formula & space group & case & method & remark & energy of the true interstitial relative to the lowest-energy configuration, in which it occupies a host site [eV] \\
\hline
titanium disilicide (TiSi2) & Fddd, #70 & Nb_i migration, a is the shortest and c the longest lattice vector & RPBE on r2SCAN geometries & not checked against measurements & 0.41 \\